Computed values

the transition state for inward diffusion of F at CoSi2(110) with mixed Co/Si termination (1.2 × 10¹⁴ F atoms/cm², between the preferred adsorption site and the preferred site up to 2.15 Å below the surface) was studied in rev-vdW-DF2, where its frozen-host vibration frequency of the fluorine atom for the softer of its two modes transverse to the path equals 253 cm-1 and its F local vibrational mode (LVM) frequency, higher of two normal to the migration path, host frozen equals 505 cm-1. the transition state for diffusion of F into the Mo/Si-terminated tetragonal MoSi2(110) surface (1.9 fluorine atoms per square nanometre, between its most stable site on the surface and its most stable site 2.15 to 4.3 Å down) was studied in rev-vdW-DF2 (remark: rough, as the saddle is mainly a motion of other atoms; the saddle leads to a state with a displaced host atom), where its frozen-host vibration frequency of the fluorine atom for the softer of its two modes transverse to the path equals 304 cm-1 and its F local vibrational mode (LVM) frequency, higher of two normal to the migration path, host frozen equals 374 cm-1. atomic F on the N-terminated ε-TaN(10-11) surface (fluorine coverage of 1.2 nm⁻², most stable position) was studied in rev-vdW-DF2, where its F vibrational frequency (lowest of three modes, frozen lattice) equals 108 cm-1, its F vibrational frequency (second highest of three modes, frozen lattice) equals 150 cm-1 and its frozen-host frequency of the hardest of the three vibrational modes of the fluorine atom equals 579 cm-1.